Computed values

| crystal | system | functional | remark | result |
|---|---|---|---|---|
| amorphous SiO2 with 4.1 OH per nm² | reaction O-[C3H9Si]* + Hf(MeCp)2Me(OMe) → O-Hf(MeCp)2(OMe)* + [C3H9Si]Me (Hf(MeCp)2Me(OMe) = methoxo(methyl)bis(methylcyclopentadienyl)hafnium) at a full inhibitor layer of (dimethylamino)trimethylsilane (bound by SiMe3(NMe2) + H* → SiC3H9* + C2H7N; 2.8 per nm²), less one molecule per cell,, 1.45 nm² cell | optB88-vdW//r2SCAN+rVV10 | not checked against measurements; one patch of a glass that a learned potential made; the separated products may be too high; the slab has a lower form | energy of the separated products relative to the separated reactants -0.41 eV |
| SiHF₂* → SiHF* + F* on Co/Si-terminated CoSi(100) | - | optB88-vdW//rev-vdW-DF2 | not checked against measurements | ΔE_rxn (species adsorbed separately) 0.58 eV |
| reaction TiCp2* → Ti(cyclo[CCHCHCHCH])(Cp)* + H* on Al-terminated Al3Ti(110) | - | RPBE//rev-vdW-DF2 | this method puts whole depositions too far uphill; a bond is so stretched that an adsorbate may be little more than its pieces | ΔE_rxn (species adsorbed separately) -0.23 eV |
| dissociation of adsorbed CH₃CCH into adsorbed CH₃CC and H on Ru(101̄5) | - | r2SCAN+rVV10//rev-vdW-DF2 | not checked against measurements | ΔE_rxn (species adsorbed separately) -0.58 eV |